{"formula": "SnBr2", "sg": "C2/m", "xc": "rVV10", "remark": "without LO-TO splitting", "highest zone-center phonon frequency [cm-1]": 153}